Computed values

## outward diffusion of B at the Ru(10-11) surface, 1.5 B atoms/nm², from its most stable site up to 2.15 Å deep to that on the surface
rev-vdW-DF2 + harmonic transition-state theory results
remark: not checked against measurements; a host atom moved far off its site
log10 of the rate constant in s⁻¹ (200 °C): 8.5
log10 of the rate constant in s⁻¹ (300 °C): 9.3
log10 of the rate constant in s⁻¹ (400 °C): 9.9

## wurtzite AlN in P63mc, Ge on Al's site next to a vacancy of N, charge -1, spin 1/2, about Cs symmetry, nucleus: Al with 3 N at 1.94 to 1.98 Å, with the most spin
DFT-HSE06 results
remark: this charge is never the stable one; the isotropic part lacks core polarization
principal ²⁷Al hyperfine value (smallest in size): 25.5 MHz
principal ²⁷Al hyperfine value (middle in size): 36.8 MHz
principal ²⁷Al hyperfine value (largest in size): 56.7 MHz

## a-Al₂O₃ surface at a coverage of 7.2 OH/nm², band of the bend of OH bonded to Al (mixed with the antisymmetric Al-O stretch of OH bonded to three Al; the lower in wavenumber of 2 such; one mode per cell) at the reacting site before the step O-H* + HfCl4 → O-HfCl3* + HCl, 1.1 nm² surface cell
DFT-PBEsol results
remark: not checked against measurements; one small patch, and a learned potential made the glass; other bonds also changed, which the equation doesn't show; less sure, as it couples to atoms that were held
infrared intensity (per cell, field normal to the surface): 41 km/mol

## amorphous In-Zn-O with In:Zn = 5:1, O atom (bonded to 4 In; 3.19 Å from the defect) at interstitial H (charge +1; as a hydroxyl; nearest metals In at 2.7 Å, Zn at 2.7 Å, In at 2.8 Å, In at 2.9 Å and In at 3.2 Å)
LAK on r2SCAN geometries results
remark: such values missed their lab check; a learned potential made the glass; includes a lasting rearrangement of the glass
quadrupole coupling C_Q of ¹⁷O: -1.26 MHz

## orthorhombic ZnMgO₂ in Pmc2₁, manganese substitutional on magnesium (Mn_Mg), ordered structure, atoms exchanged with the bulk elements
DFT-HSE06 results
remark: a hybrid suits this metal reservoir poorly; not checked against measurements
formation energy with Fermi level in mid gap: 1.20 eV
most stable charge with Fermi level in mid gap: 0.00 e
formation energy with Fermi level at valence band top (charge +2): -1.05 eV
formation energy with Fermi level at valence band top (charge +1): -0.47 eV
formation energy with Fermi level at valence band top (charge 0): 1.20 eV

## cleavage of the Si–Cl bond in the Si(SiH₃)₃–Cl cluster model of halogen-etched silicon by OH⁻ in aqueous solution, microsolvated by 4 extra waters, 1 mol/L etchant, associative route
LC-ωPBE-D3(BJ)/SMD//B3LYP-D4 results
remark: this method missed its lab check; the change with temperature is unreliable; rough, as its top isn't a saddle
log10 of the Eyring rate per bond in s⁻¹ (80 °C, 1 mol/L of etchant): 6.6

## vapor-phase conversion of BBr₃ and Al(CH₃)₂Cl into BBr₂Cl and Al(CH₃)₂Br by exchange of ligands
ωB97M-V//ωB97X-D3(BJ) results
remark: not checked against measurements
transition-state enthalpy at 298 K (relative to the separated reactants, singlet path, step 1 of 2): -21.8 kJ/mol

## GaInAs₂, In recoil, CuAu-ordered ZB, knock-on atom with 4 As neighbours, 144-atom box at 0 K, recoil direction [-0.52 -0.3 1], 24° off the nearest bond, undeflected path passing 1.1 Å from the As atom 2.4 Å ahead, single 17.2 eV recoil run
DFT-r2SCAN results
remark: not checked against measurements
energy stored in the relaxed damage: 5.08 eV